InGaZnO4 [P2/m], vacancy of In next to a vacancy of O, Ga and Zn ordered in rows, charge 0, spin 1/2, on the In site with 6 O at a mean 2.19 Å and the O site with 3 In and 1 Zn at a mean 2.12 Å, about Cs symmetry, nucleus: In with 6 O at 2.12 to 2.28 Å, 3.99 Å from the atom with the most spin, mean of 2 alike by HSE06 hybrid DFT => NQCC of ¹¹⁵In -137 MHz, quadrupolar asymmetry parameter η<sub>Q</sub> 0.62, spin-up minus spin-down electron count in the atom's Voronoi cell 0.000 electrons
bixbyite indium oxide [Ia-3], substitutional Zn impurity at the In site, charge 0, spin 1/2, on the In site with 6 O at a mean 2.19 Å, about C2 symmetry, nucleus: In with 6 O at 2.12 to 2.42 Å, 2.42 Å from the atom with the most spin, mean of 2 alike by HSE06 hybrid DFT (remark: a lower, rearranged state exists) => NQCC of ¹¹⁵In -109 MHz, quadrupolar asymmetry parameter η<sub>Q</sub> 0.59, spin-up minus spin-down electron count in the atom's Voronoi cell -0.003 electrons, s-orbital spin population in the atom's PAW sphere -0.006 electrons, integrated p spin density inside the atomic PAW sphere -0.003 electrons, d contribution to the site's PAW-sphere spin magnetisation 0.005 electrons